Relaxed structures from a DFT study of Bi at the Σ19 (331)[1-10] symmetric tilt grain boundary in fcc Cu

They can include metastable forms and reference structures, such as a clean host or a free molecule. Learned potentials proposed many of the starting structures, and made any amorphous part.

A periodic cell (BiCu223), relaxed in r2SCAN with the first 40 atoms held:
224
Lattice="10.1135 0 0 5.0567 11.0209 0 0 0 23.4153" pbc="T T T"
Cu 6.321 10.588 0.041
Cu 8.849 10.588 0.041
Cu 11.377 10.588 0.041
Cu 13.906 10.588 0.041
Cu 3.793 7.366 0.924
Cu 6.321 7.366 0.924
Cu 8.849 7.366 0.924
Cu 11.377 7.366 0.924
Cu 2.528 1.456 1.102
Cu 5.057 1.456 1.102
Cu 7.585 1.456 1.102
Cu 10.113 1.456 1.102
Cu 3.793 3.481 1.735
Cu 6.321 3.481 1.735
Cu 8.849 3.481 1.735
Cu 11.377 3.481 1.735
Cu 5.057 9.271 1.764
Cu 7.585 9.271 1.764
Cu 10.113 9.271 1.764
Cu 12.641 9.271 1.764
Cu 2.528 3.761 21.651
Cu 5.057 3.761 21.651
Cu 7.585 3.761 21.651
Cu 10.113 3.761 21.651
Cu 6.321 8.992 21.681
Cu 8.849 8.992 21.681
Cu 11.377 8.992 21.681
Cu 13.906 8.992 21.681
Cu 5.057 6.966 22.313
Cu 7.585 6.966 22.313
Cu 10.113 6.966 22.313
Cu 12.641 6.966 22.313
Cu 1.264 1.856 22.492
Cu 3.793 1.856 22.492
Cu 6.321 1.856 22.492
Cu 8.849 1.856 22.492
Cu 3.793 5.078 23.374
Cu 6.321 5.078 23.374
Cu 8.849 5.078 23.374
Cu 11.377 5.078 23.374
Cu 5.056 5.627 2.309
Cu 7.584 5.627 2.309
Cu 10.112 5.626 2.301
Cu 12.641 5.626 2.301
Cu 1.263 0.129 2.704
Cu 3.791 0.13 2.704
Cu 6.319 0.131 2.705
Cu 8.848 0.129 2.703
Cu 3.793 7.693 3.33
Cu 6.319 7.691 3.335
Cu 8.844 7.694 3.33
Cu 11.376 7.694 3.325
Cu 2.528 2.154 3.47
Cu 5.056 2.157 3.474
Cu 7.584 2.157 3.474
Cu 10.111 2.154 3.47
Cu 3.793 4.239 4.108
Cu 6.32 4.242 4.115
Cu 8.847 4.238 4.108
Cu 11.376 4.235 4.097
Cu 5.056 9.69 4.265
Cu 7.581 9.691 4.264
Cu 10.109 9.693 4.26
Cu 12.641 9.692 4.261
Cu 5.055 6.249 4.915
Cu 7.583 6.249 4.915
Cu 10.111 6.245 4.889
Cu 12.642 6.244 4.89
Cu 1.262 0.693 5.117
Cu 3.79 0.693 5.117
Cu 6.319 0.695 5.119
Cu 8.848 0.693 5.117
Cu 2.528 2.742 5.835
Cu 5.056 2.745 5.845
Cu 7.581 2.746 5.844
Cu 10.109 2.741 5.835
Cu 3.794 8.258 5.825
Cu 6.319 8.255 5.838
Cu 8.842 8.257 5.823
Cu 11.375 8.256 5.812
Cu 8.844 4.797 6.55
Cu 11.375 4.788 6.52
Cu 3.793 4.797 6.551
Cu 6.318 4.803 6.564
Cu 5.058 10.274 6.742
Cu 7.578 10.274 6.741
Cu 10.109 10.272 6.734
Cu 12.641 10.272 6.735
Cu 5.056 6.821 7.41
Cu 7.583 6.821 7.409
Cu 10.108 6.81 7.355
Cu 12.643 6.811 7.357
Cu 3.79 1.246 7.561
Cu 6.318 1.243 7.565
Cu 8.846 1.247 7.562
Cu 1.261 1.251 7.56
Cu 2.53 3.325 8.205
Cu 5.058 3.326 8.217
Cu 7.578 3.326 8.217
Cu 10.106 3.325 8.204
Cu 6.319 8.845 8.328
Cu 11.376 8.849 8.288
Cu 8.829 8.857 8.305
Cu 13.922 8.858 8.307
Cu 11.376 5.339 8.911
Cu 3.804 5.348 8.984
Cu 8.832 5.348 8.982
Cu 6.318 5.352 8.998
Cu 5.059 10.888 9.362
Cu 7.578 10.887 9.361
Cu 10.104 10.877 9.351
Cu 12.646 10.877 9.353
Cu 10.054 7.319 9.751
Cu 12.694 7.319 9.755
Cu 1.26 1.986 9.947
Cu 3.792 1.972 9.944
Cu 6.316 1.966 9.948
Cu 8.84 1.973 9.946
Cu 5.072 7.283 9.884
Cu 7.561 7.283 9.883
Cu 2.552 3.971 10.589
Cu 5.062 3.975 10.606
Cu 7.572 3.975 10.605
Cu 10.083 3.971 10.588
Cu 11.372 9.189 10.722
Cu 6.315 9.18 10.763
Cu 8.837 9.17 10.755
Cu 13.908 9.17 10.757
Cu 3.926 5.944 11.618
Cu 6.313 5.926 11.619
Cu 8.698 5.943 11.62
Bi 11.368 6.142 11.735
Cu 1.271 0.425 11.761
Cu 3.805 0.406 11.755
Cu 6.328 0.404 11.759
Cu 8.851 0.407 11.757
Cu 11.381 3.588 12.645
Cu 3.796 3.684 12.667
Cu 6.324 3.679 12.658
Cu 8.853 3.685 12.668
Cu 5.056 9.529 12.804
Cu 7.59 9.529 12.803
Cu 10.116 9.52 12.807
Cu 12.641 9.519 12.809
Cu 6.324 7.505 13.431
Cu 2.548 1.738 13.478
Cu 5.066 1.748 13.465
Cu 7.583 1.748 13.466
Cu 10.102 1.739 13.479
Cu 3.8 7.506 13.494
Cu 8.848 7.506 13.494
Cu 11.381 7.609 13.768
Cu 5.063 5.384 14.061
Cu 7.583 5.384 14.06
Cu 2.554 5.346 14.21
Cu 10.093 5.345 14.211
Cu 6.324 10.882 14.411
Cu 8.851 10.88 14.413
Cu 11.38 10.87 14.415
Cu 13.91 10.881 14.414
Cu 3.801 3.292 15.075
Cu 6.323 3.305 15.063
Cu 8.846 3.291 15.075
Cu 11.38 3.287 15.076
Cu 5.074 8.864 15.197
Cu 7.575 8.864 15.196
Cu 10.077 8.907 15.273
Cu 12.684 8.908 15.274
Cu 6.323 6.777 15.839
Cu 3.795 6.789 15.877
Cu 8.85 6.788 15.878
Cu 2.529 1.306 15.998
Cu 5.059 1.305 15.989
Cu 7.586 1.304 15.99
Cu 10.117 1.306 15.999
Cu 11.379 6.783 15.992
Cu 5.058 4.757 16.639
Cu 7.587 4.756 16.639
Cu 2.531 4.737 16.68
Cu 10.115 4.737 16.681
Cu 6.323 10.327 16.862
Cu 8.837 10.338 16.878
Cu 11.379 10.339 16.883
Cu 13.921 10.339 16.879
Cu 1.265 2.731 17.58
Cu 3.797 2.736 17.572
Cu 6.321 2.743 17.562
Cu 8.846 2.735 17.572
Cu 5.059 8.269 17.573
Cu 7.585 8.269 17.573
Cu 10.111 8.282 17.619
Cu 12.646 8.283 17.62
Cu 3.791 6.201 18.293
Cu 6.321 6.202 18.275
Cu 8.85 6.201 18.293
Cu 11.378 6.194 18.342
Cu 2.526 0.746 18.515
Cu 5.056 0.749 18.511
Cu 7.587 0.748 18.511
Cu 10.116 0.745 18.515
Cu 2.53 4.17 19.149
Cu 5.058 4.179 19.134
Cu 7.585 4.179 19.133
Cu 10.112 4.17 19.148
Cu 6.321 9.755 19.306
Cu 8.847 9.761 19.318
Cu 11.378 9.765 19.324
Cu 13.908 9.761 19.318
Cu 5.056 7.666 19.937
Cu 7.582 7.666 19.938
Cu 10.11 7.666 19.957
Cu 12.642 7.667 19.958
Cu 1.264 2.184 20.088
Cu 3.794 2.187 20.084
Cu 6.321 2.19 20.08
Cu 8.848 2.186 20.084
Cu 3.793 5.637 20.706
Cu 6.321 5.638 20.7
Cu 8.848 5.637 20.707
Cu 11.377 5.631 20.725
Cu 2.528 0.119 21.113
Cu 5.057 0.122 21.114
Cu 7.586 0.122 21.114
Cu 10.115 0.119 21.113

A periodic cell (BiCu223), relaxed in r2SCAN with the first 40 atoms held:
224
Lattice="10.1135 0 0 5.0567 11.0209 0 0 0 23.4153" pbc="T T T"
Cu 6.321 10.588 0.041
Cu 8.849 10.588 0.041
Cu 11.377 10.588 0.041
Cu 13.906 10.588 0.041
Cu 3.793 7.366 0.924
Cu 6.321 7.366 0.924
Cu 8.849 7.366 0.924
Cu 11.377 7.366 0.924
Cu 2.528 1.456 1.102
Cu 5.057 1.456 1.102
Cu 7.585 1.456 1.102
Cu 10.113 1.456 1.102
Cu 3.793 3.481 1.735
Cu 6.321 3.481 1.735
Cu 8.849 3.481 1.735
Cu 11.377 3.481 1.735
Cu 5.057 9.271 1.764
Cu 7.585 9.271 1.764
Cu 10.113 9.271 1.764
Cu 12.641 9.271 1.764
Cu 2.528 3.761 21.651
Cu 5.057 3.761 21.651
Cu 7.585 3.761 21.651
Cu 10.113 3.761 21.651
Cu 6.321 8.992 21.681
Cu 8.849 8.992 21.681
Cu 11.377 8.992 21.681
Cu 13.906 8.992 21.681
Cu 5.057 6.966 22.313
Cu 7.585 6.966 22.313
Cu 10.113 6.966 22.313
Cu 12.641 6.966 22.313
Cu 1.264 1.856 22.492
Cu 3.793 1.856 22.492
Cu 6.321 1.856 22.492
Cu 8.849 1.856 22.492
Cu 3.793 5.078 23.374
Cu 6.321 5.078 23.374
Cu 8.849 5.078 23.374
Cu 11.377 5.078 23.374
Cu 5.055 5.627 2.302
Cu 7.583 5.628 2.303
Cu 10.111 5.63 2.303
Cu 12.64 5.628 2.302
Cu 1.262 0.127 2.703
Cu 3.792 0.129 2.71
Cu 6.319 0.13 2.715
Cu 8.846 0.129 2.711
Cu 3.787 7.703 3.328
Cu 6.317 7.699 3.325
Cu 8.847 7.703 3.327
Cu 11.374 7.706 3.331
Cu 2.526 2.149 3.475
Cu 5.054 2.149 3.483
Cu 7.582 2.15 3.483
Cu 10.111 2.149 3.476
Cu 3.789 4.236 4.1
Cu 6.318 4.236 4.106
Cu 8.846 4.236 4.101
Cu 11.374 4.238 4.097
Cu 5.052 9.694 4.267
Cu 7.582 9.694 4.267
Cu 10.111 9.699 4.278
Cu 12.636 9.699 4.278
Cu 5.052 6.253 4.888
Cu 7.582 6.253 4.888
Cu 10.111 6.254 4.89
Cu 12.637 6.254 4.89
Cu 1.26 0.678 5.122
Cu 3.789 0.683 5.143
Cu 8.845 0.684 5.143
Cu 6.317 0.685 5.153
Cu 2.525 2.741 5.836
Cu 10.107 2.741 5.837
Cu 6.317 8.262 5.816
Cu 8.847 8.263 5.825
Cu 11.373 8.264 5.836
Cu 13.899 8.263 5.825
Cu 5.053 2.74 5.851
Cu 7.58 2.739 5.852
Cu 3.793 4.808 6.52
Cu 6.316 4.808 6.53
Cu 8.838 4.807 6.521
Cu 11.372 4.8 6.522
Cu 5.046 10.249 6.768
Cu 7.584 10.25 6.768
Cu 10.111 10.26 6.793
Cu 12.632 10.26 6.793
Cu 5.057 6.833 7.369
Cu 7.575 6.833 7.369
Cu 10.107 6.826 7.374
Cu 12.638 6.825 7.374
Cu 1.259 1.249 7.532
Cu 3.796 1.253 7.589
Cu 6.315 1.252 7.611
Cu 8.833 1.253 7.59
Cu 2.556 3.368 8.189
Cu 5.066 3.355 8.211
Cu 7.562 3.355 8.213
Cu 10.073 3.367 8.189
Cu 6.316 8.794 8.339
Cu 8.86 8.782 8.347
Cu 13.884 8.781 8.346
Cu 11.372 8.797 8.365
Cu 3.812 5.389 8.916
Cu 6.315 5.39 8.94
Cu 8.818 5.389 8.916
Cu 11.372 5.384 8.911
Cu 4.994 10.766 9.304
Cu 7.634 10.768 9.307
Cu 10.123 10.869 9.407
Cu 12.619 10.869 9.406
Cu 5.053 7.24 9.909
Cu 7.574 7.24 9.908
Cu 10.103 7.204 9.922
Cu 12.637 7.204 9.922
Cu 3.906 2.039 9.986
Cu 6.309 2.045 10.006
Cu 8.711 2.036 9.992
Bi 1.252 1.988 10.263
Cu 5.06 4.122 10.6
Cu 7.568 4.124 10.6
Cu 2.574 4.263 10.623
Cu 10.055 4.266 10.623
Cu 6.314 9.123 10.787
Cu 8.853 9.111 10.782
Cu 11.37 9.098 10.788
Cu 13.887 9.111 10.782
Cu 6.328 0.386 11.741
Cu 3.823 6.031 11.721
Cu 6.31 5.989 11.679
Cu 8.797 6.031 11.719
Cu 11.368 6.049 11.731
Cu 3.796 0.365 11.767
Cu 8.859 0.363 11.768
Cu 1.272 0.21 12.032
Cu 3.806 3.701 12.645
Cu 6.323 3.683 12.631
Cu 8.84 3.7 12.642
Cu 11.379 3.753 12.676
Cu 5.026 9.418 12.843
Cu 7.618 9.417 12.844
Cu 10.121 9.51 12.819
Cu 12.635 9.508 12.82
Cu 5.056 1.756 13.443
Cu 7.592 1.754 13.442
Cu 2.533 1.782 13.501
Cu 10.115 1.781 13.499
Cu 6.324 7.476 13.531
Cu 3.767 7.501 13.559
Cu 8.88 7.501 13.556
Cu 11.379 7.535 13.551
Cu 2.532 5.382 14.09
Cu 5.06 5.373 14.078
Cu 7.585 5.372 14.078
Cu 10.111 5.382 14.089
Cu 8.841 10.882 14.4
Cu 11.38 10.89 14.405
Cu 13.918 10.881 14.399
Cu 6.323 10.852 14.453
Cu 6.323 3.302 15.047
Cu 3.796 3.31 15.06
Cu 8.849 3.31 15.058
Cu 11.379 3.315 15.077
Cu 5.059 8.854 15.242
Cu 7.589 8.854 15.242
Cu 10.114 8.887 15.233
Cu 12.646 8.886 15.234
Cu 3.794 6.769 15.892
Cu 6.322 6.766 15.886
Cu 8.851 6.77 15.891
Cu 11.379 6.778 15.883
Cu 2.528 1.311 15.999
Cu 5.055 1.313 15.977
Cu 7.589 1.313 15.977
Cu 10.116 1.311 15.998
Cu 5.06 4.741 16.648
Cu 7.585 4.741 16.648
Cu 2.531 4.749 16.657
Cu 10.114 4.748 16.656
Cu 6.322 10.327 16.881
Cu 8.848 10.336 16.864
Cu 11.379 10.34 16.866
Cu 13.91 10.336 16.864
Cu 1.265 2.741 17.573
Cu 3.793 2.738 17.567
Cu 6.322 2.735 17.562
Cu 8.85 2.738 17.566
Cu 5.056 8.268 17.599
Cu 7.587 8.269 17.599
Cu 10.114 8.274 17.59
Cu 12.642 8.273 17.59
Cu 3.794 6.196 18.297
Cu 6.322 6.195 18.294
Cu 8.849 6.197 18.297
Cu 11.378 6.2 18.295
Cu 2.528 0.747 18.512
Cu 5.056 0.746 18.503
Cu 7.587 0.747 18.503
Cu 10.114 0.747 18.511
Cu 2.53 4.175 19.141
Cu 5.058 4.173 19.137
Cu 7.585 4.173 19.137
Cu 10.113 4.175 19.141
Cu 6.32 9.759 19.317
Cu 8.849 9.759 19.311
Cu 11.377 9.76 19.311
Cu 13.906 9.759 19.312
Cu 5.056 7.664 19.948
Cu 7.583 7.664 19.948
Cu 10.113 7.667 19.944
Cu 12.641 7.666 19.944
Cu 1.264 2.188 20.083
Cu 3.794 2.186 20.082
Cu 6.321 2.184 20.08
Cu 8.848 2.185 20.082
Cu 3.792 5.636 20.707
Cu 6.321 5.635 20.706
Cu 8.849 5.636 20.708
Cu 11.377 5.637 20.706
Cu 2.529 0.12 21.113
Cu 5.056 0.119 21.111
Cu 7.585 0.119 21.111
Cu 10.113 0.12 21.113

A periodic cell (BiCu223), relaxed in r2SCAN with the first 40 atoms held:
224
Lattice="10.1135 0 0 5.0567 11.0209 0 0 0 23.4153" pbc="T T T"
Cu 6.321 10.588 0.041
Cu 8.849 10.588 0.041
Cu 11.377 10.588 0.041
Cu 13.906 10.588 0.041
Cu 3.793 7.366 0.924
Cu 6.321 7.366 0.924
Cu 8.849 7.366 0.924
Cu 11.377 7.366 0.924
Cu 2.528 1.456 1.102
Cu 5.057 1.456 1.102
Cu 7.585 1.456 1.102
Cu 10.113 1.456 1.102
Cu 3.793 3.481 1.735
Cu 6.321 3.481 1.735
Cu 8.849 3.481 1.735
Cu 11.377 3.481 1.735
Cu 5.057 9.271 1.764
Cu 7.585 9.271 1.764
Cu 10.113 9.271 1.764
Cu 12.641 9.271 1.764
Cu 2.528 3.761 21.651
Cu 5.057 3.761 21.651
Cu 7.585 3.761 21.651
Cu 10.113 3.761 21.651
Cu 6.321 8.992 21.681
Cu 8.849 8.992 21.681
Cu 11.377 8.992 21.681
Cu 13.906 8.992 21.681
Cu 5.057 6.966 22.313
Cu 7.585 6.966 22.313
Cu 10.113 6.966 22.313
Cu 12.641 6.966 22.313
Cu 1.264 1.856 22.492
Cu 3.793 1.856 22.492
Cu 6.321 1.856 22.492
Cu 8.849 1.856 22.492
Cu 3.793 5.078 23.374
Cu 6.321 5.078 23.374
Cu 8.849 5.078 23.374
Cu 11.377 5.078 23.374
Cu 5.056 5.626 2.309
Cu 7.583 5.625 2.302
Cu 10.113 5.623 2.296
Cu 12.642 5.624 2.303
Cu 1.262 0.122 2.716
Cu 3.79 0.121 2.708
Cu 6.32 0.121 2.708
Cu 8.848 0.122 2.716
Cu 3.792 7.694 3.333
Cu 6.316 7.695 3.333
Cu 8.845 7.689 3.326
Cu 11.377 7.689 3.326
Cu 2.526 2.136 3.478
Cu 5.055 2.138 3.476
Cu 7.584 2.135 3.478
Cu 10.111 2.135 3.483
Cu 3.792 4.221 4.102
Cu 6.318 4.221 4.102
Cu 8.847 4.219 4.095
Cu 11.376 4.219 4.094
Cu 5.054 9.684 4.282
Cu 7.581 9.679 4.277
Cu 10.11 9.67 4.261
Cu 12.64 9.679 4.277
Cu 5.055 6.237 4.901
Cu 7.579 6.234 4.886
Cu 10.112 6.23 4.875
Cu 12.643 6.234 4.887
Cu 3.789 0.658 5.132
Cu 6.32 0.658 5.132
Cu 1.263 0.661 5.154
Cu 8.846 0.66 5.155
Cu 2.519 2.718 5.838
Cu 5.054 2.715 5.842
Cu 7.59 2.719 5.839
Cu 10.111 2.709 5.848
Cu 3.795 8.247 5.843
Cu 6.313 8.248 5.843
Cu 8.839 8.231 5.826
Cu 11.383 8.232 5.827
Cu 3.794 4.764 6.526
Cu 6.313 4.764 6.526
Cu 8.846 4.767 6.508
Cu 11.376 4.767 6.509
Cu 10.11 10.198 6.731
Cu 5.053 10.239 6.8
Cu 7.577 10.228 6.799
Cu 12.643 10.228 6.8
Cu 10.111 6.779 7.347
Cu 5.055 6.8 7.392
Cu 7.563 6.775 7.361
Cu 12.66 6.776 7.362
Cu 3.758 1.258 7.542
Cu 6.351 1.26 7.54
Cu 1.252 1.224 7.611
Cu 8.857 1.225 7.611
Cu 2.52 3.302 8.216
Cu 5.053 3.277 8.233
Cu 7.588 3.303 8.217
Cu 10.11 3.312 8.21
Cu 8.795 8.683 8.36
Cu 11.427 8.684 8.362
Cu 6.305 8.79 8.381
Cu 13.918 8.789 8.381
Cu 3.806 5.301 8.917
Cu 6.301 5.301 8.918
Cu 8.835 5.316 8.894
Cu 11.385 5.316 8.894
Cu 12.76 10.872 9.445
Cu 5.054 10.858 9.451
Cu 7.462 10.869 9.45
Bi 10.112 10.764 9.559
Cu 10.108 7.115 9.842
Cu 7.531 7.136 9.868
Cu 12.687 7.135 9.867
Cu 5.052 7.176 9.911
Cu 1.239 2.056 10.01
Cu 8.867 2.054 10.011
Cu 3.721 2.108 10.077
Cu 6.384 2.107 10.077
Cu 2.504 4.14 10.607
Cu 5.053 4.111 10.614
Cu 7.603 4.139 10.609
Cu 10.11 4.128 10.597
Cu 6.32 9.053 10.835
Cu 13.89 9.051 10.836
Cu 8.812 8.728 11.064
Cu 11.401 8.719 11.071
Cu 3.793 5.975 11.709
Cu 6.311 5.974 11.709
Cu 8.843 6.023 11.692
Cu 11.374 6.023 11.692
Cu 1.249 0.416 11.754
Cu 8.864 0.415 11.755
Cu 3.731 0.435 11.873
Cu 6.381 0.435 11.875
Cu 3.784 3.664 12.622
Cu 6.329 3.664 12.622
Cu 8.858 3.713 12.633
Cu 11.37 3.713 12.632
Cu 5.053 9.58 12.837
Cu 7.545 9.597 12.874
Cu 10.109 9.621 12.889
Cu 12.676 9.597 12.876
Cu 2.501 1.792 13.496
Cu 5.056 1.779 13.502
Cu 7.612 1.791 13.497
Cu 10.113 1.786 13.46
Cu 3.793 7.559 13.48
Cu 6.315 7.559 13.479
Cu 8.844 7.583 13.488
Cu 11.377 7.583 13.489
Cu 2.527 5.412 14.037
Cu 5.055 5.396 14.03
Cu 7.583 5.411 14.037
Cu 10.112 5.426 14.044
Cu 6.306 10.931 14.454
Cu 8.835 10.931 14.469
Cu 11.388 10.931 14.469
Cu 13.918 10.931 14.455
Cu 3.79 3.342 15.054
Cu 6.322 3.342 15.055
Cu 8.853 3.349 15.054
Cu 11.373 3.349 15.054
Cu 5.056 8.891 15.216
Cu 7.581 8.893 15.232
Cu 10.113 8.898 15.242
Cu 12.645 8.893 15.234
Cu 3.792 6.791 15.841
Cu 6.319 6.79 15.841
Cu 8.847 6.796 15.845
Cu 11.377 6.797 15.845
Cu 2.522 1.356 16.017
Cu 5.056 1.353 16.02
Cu 7.589 1.356 16.017
Cu 10.112 1.362 16.007
Cu 2.527 4.777 16.638
Cu 5.056 4.775 16.637
Cu 7.584 4.776 16.637
Cu 10.113 4.779 16.639
Cu 6.318 10.353 16.874
Cu 8.846 10.354 16.884
Cu 11.378 10.354 16.884
Cu 13.907 10.353 16.874
Cu 3.791 2.774 17.576
Cu 6.321 2.775 17.576
Cu 8.85 2.777 17.576
Cu 11.376 2.777 17.576
Cu 5.055 8.281 17.575
Cu 7.583 8.282 17.583
Cu 10.112 8.283 17.589
Cu 12.641 8.282 17.584
Cu 3.791 6.216 18.278
Cu 6.319 6.215 18.278
Cu 8.847 6.215 18.279
Cu 11.376 6.216 18.279
Cu 2.525 0.766 18.515
Cu 5.055 0.767 18.517
Cu 7.585 0.767 18.513
Cu 10.112 0.767 18.508
Cu 2.528 4.198 19.14
Cu 5.056 4.199 19.139
Cu 7.584 4.198 19.139
Cu 10.112 4.199 19.141
Cu 6.319 9.768 19.31
Cu 8.848 9.768 19.314
Cu 11.377 9.768 19.313
Cu 13.905 9.768 19.31
Cu 5.054 7.673 19.938
Cu 7.582 7.672 19.941
Cu 10.111 7.671 19.942
Cu 12.639 7.673 19.94
Cu 1.262 2.202 20.083
Cu 3.791 2.203 20.084
Cu 6.32 2.203 20.084
Cu 8.848 2.202 20.083
Cu 3.792 5.645 20.704
Cu 6.32 5.645 20.704
Cu 8.848 5.644 20.705
Cu 11.377 5.644 20.705
Cu 2.528 0.124 21.112
Cu 5.057 0.124 21.111
Cu 7.585 0.124 21.109
Cu 10.113 0.125 21.108

A periodic cell (BiCu223), relaxed in r2SCAN with the first 40 atoms held:
224
Lattice="10.1135 0 0 5.0567 11.0209 0 0 0 23.4153" pbc="T T T"
Cu 6.321 10.588 0.041
Cu 8.849 10.588 0.041
Cu 11.377 10.588 0.041
Cu 13.906 10.588 0.041
Cu 3.793 7.366 0.924
Cu 6.321 7.366 0.924
Cu 8.849 7.366 0.924
Cu 11.377 7.366 0.924
Cu 2.528 1.456 1.102
Cu 5.057 1.456 1.102
Cu 7.585 1.456 1.102
Cu 10.113 1.456 1.102
Cu 3.793 3.481 1.735
Cu 6.321 3.481 1.735
Cu 8.849 3.481 1.735
Cu 11.377 3.481 1.735
Cu 5.057 9.271 1.764
Cu 7.585 9.271 1.764
Cu 10.113 9.271 1.764
Cu 12.641 9.271 1.764
Cu 2.528 3.761 21.651
Cu 5.057 3.761 21.651
Cu 7.585 3.761 21.651
Cu 10.113 3.761 21.651
Cu 6.321 8.992 21.681
Cu 8.849 8.992 21.681
Cu 11.377 8.992 21.681
Cu 13.906 8.992 21.681
Cu 5.057 6.966 22.313
Cu 7.585 6.966 22.313
Cu 10.113 6.966 22.313
Cu 12.641 6.966 22.313
Cu 1.264 1.856 22.492
Cu 3.793 1.856 22.492
Cu 6.321 1.856 22.492
Cu 8.849 1.856 22.492
Cu 3.793 5.078 23.374
Cu 6.321 5.078 23.374
Cu 8.849 5.078 23.374
Cu 11.377 5.078 23.374
Cu 5.055 5.635 2.308
Cu 7.584 5.635 2.303
Cu 10.112 5.633 2.298
Cu 12.642 5.634 2.303
Cu 1.263 0.133 2.708
Cu 3.791 0.133 2.705
Cu 6.319 0.132 2.705
Cu 8.847 0.132 2.708
Cu 3.791 7.703 3.339
Cu 6.316 7.704 3.339
Cu 8.846 7.701 3.335
Cu 11.376 7.7 3.335
Cu 2.525 2.17 3.467
Cu 5.055 2.173 3.468
Cu 7.584 2.171 3.468
Cu 10.111 2.169 3.469
Cu 3.79 4.269 4.109
Cu 6.318 4.269 4.109
Cu 8.846 4.267 4.102
Cu 11.375 4.268 4.101
Cu 5.053 9.704 4.278
Cu 7.582 9.699 4.273
Cu 10.11 9.697 4.269
Cu 12.638 9.698 4.273
Cu 5.054 6.275 4.929
Cu 7.58 6.273 4.92
Cu 10.11 6.268 4.911
Cu 12.642 6.272 4.921
Cu 1.26 0.718 5.115
Cu 3.79 0.716 5.104
Cu 6.318 0.717 5.105
Cu 8.848 0.719 5.116
Cu 2.525 2.796 5.82
Cu 5.053 2.793 5.825
Cu 7.582 2.796 5.82
Cu 10.111 2.798 5.823
Cu 8.845 8.267 5.846
Cu 11.375 8.267 5.846
Cu 6.316 8.274 5.853
Cu 13.906 8.275 5.854
Cu 3.792 4.846 6.573
Cu 6.314 4.846 6.573
Cu 8.842 4.844 6.556
Cu 11.378 4.844 6.556
Cu 7.572 10.302 6.736
Cu 10.11 10.295 6.733
Cu 12.649 10.303 6.737
Cu 5.054 10.299 6.764
Cu 10.111 6.846 7.423
Cu 5.054 6.855 7.447
Cu 7.573 6.856 7.441
Cu 12.648 6.855 7.441
Cu 1.248 1.329 7.524
Cu 3.783 1.317 7.506
Cu 6.322 1.317 7.507
Cu 8.857 1.33 7.524
Cu 2.531 3.373 8.205
Cu 5.053 3.374 8.213
Cu 7.574 3.373 8.206
Cu 10.109 3.393 8.213
Cu 6.313 8.858 8.349
Cu 8.822 8.879 8.31
Cu 11.402 8.881 8.31
Cu 13.91 8.859 8.349
Cu 3.803 5.398 9.026
Cu 6.303 5.399 9.027
Cu 8.811 5.379 8.985
Cu 11.409 5.379 8.985
Cu 7.533 10.99 9.235
Cu 10.108 10.979 9.225
Cu 12.685 10.991 9.236
Cu 5.052 10.972 9.314
Cu 3.782 1.999 9.92
Cu 6.318 1.998 9.922
Cu 1.25 2.04 9.952
Cu 8.852 2.04 9.952
Cu 5.051 7.315 9.992
Cu 7.489 7.318 10.007
Cu 12.728 7.32 10.002
Bi 10.109 7.337 10.425
Cu 2.545 4.005 10.594
Cu 5.053 3.979 10.613
Cu 7.56 4.004 10.595
Cu 10.109 4.051 10.613
Cu 6.283 9.308 10.734
Cu 13.929 9.307 10.735
Cu 8.729 9.522 10.686
Cu 11.482 9.523 10.686
Cu 3.829 5.872 11.673
Cu 6.267 5.871 11.673
Cu 1.286 0.489 11.791
Cu 8.846 0.489 11.792
Cu 3.814 0.573 11.842
Cu 6.318 0.573 11.848
Cu 8.693 5.707 11.911
Cu 11.517 5.704 11.913
Cu 8.864 3.423 12.594
Cu 11.371 3.419 12.59
Cu 3.78 3.576 12.647
Cu 6.34 3.576 12.648
Cu 5.057 9.529 12.807
Cu 7.584 9.524 12.8
Cu 10.113 9.545 12.756
Cu 12.643 9.527 12.801
Cu 3.786 7.48 13.444
Cu 6.331 7.478 13.443
Cu 8.855 7.492 13.5
Cu 11.375 7.491 13.502
Cu 10.118 1.644 13.589
Cu 2.542 1.691 13.6
Cu 5.06 1.743 13.603
Cu 7.581 1.693 13.603
Cu 5.058 5.329 14.033
Cu 2.541 5.304 14.097
Cu 7.576 5.304 14.099
Cu 10.114 5.287 14.055
Cu 8.862 10.818 14.445
Cu 11.371 10.819 14.446
Cu 6.332 10.805 14.466
Cu 13.901 10.806 14.467
Cu 3.794 3.289 15.103
Cu 6.324 3.289 15.103
Cu 8.854 3.271 15.08
Cu 11.378 3.272 15.078
Cu 5.06 8.798 15.193
Cu 7.588 8.808 15.203
Cu 10.117 8.819 15.2
Cu 12.645 8.809 15.204
Cu 3.795 6.729 15.839
Cu 6.322 6.728 15.839
Cu 8.855 6.726 15.853
Cu 11.376 6.725 15.853
Cu 2.532 1.266 16.043
Cu 5.058 1.268 16.04
Cu 7.585 1.266 16.044
Cu 10.115 1.265 16.043
Cu 2.527 4.723 16.663
Cu 5.058 4.733 16.657
Cu 7.59 4.723 16.663
Cu 10.116 4.718 16.653
Cu 6.321 10.274 16.881
Cu 8.85 10.278 16.876
Cu 11.38 10.279 16.876
Cu 13.909 10.274 16.881
Cu 1.266 2.721 17.588
Cu 3.795 2.722 17.591
Cu 6.32 2.722 17.591
Cu 8.849 2.72 17.588
Cu 5.057 8.223 17.57
Cu 7.587 8.225 17.573
Cu 10.115 8.228 17.571
Cu 12.642 8.225 17.573
Cu 3.792 6.177 18.286
Cu 6.323 6.176 18.287
Cu 8.852 6.177 18.289
Cu 11.377 6.177 18.289
Cu 2.528 0.718 18.521
Cu 5.057 0.717 18.52
Cu 7.585 0.718 18.521
Cu 10.114 0.718 18.521
Cu 2.529 4.166 19.148
Cu 5.057 4.167 19.147
Cu 7.585 4.165 19.149
Cu 10.113 4.165 19.145
Cu 6.321 9.73 19.311
Cu 8.849 9.731 19.31
Cu 11.378 9.731 19.31
Cu 13.907 9.731 19.311
Cu 5.056 7.651 19.939
Cu 7.584 7.651 19.941
Cu 10.112 7.652 19.94
Cu 12.641 7.651 19.941
Cu 1.263 2.176 20.086
Cu 3.793 2.176 20.086
Cu 6.32 2.175 20.086
Cu 8.849 2.175 20.086
Cu 3.792 5.633 20.709
Cu 6.321 5.633 20.709
Cu 8.849 5.633 20.709
Cu 11.377 5.633 20.708
Cu 2.529 0.113 21.111
Cu 5.057 0.113 21.109
Cu 7.585 0.114 21.108
Cu 10.114 0.113 21.11
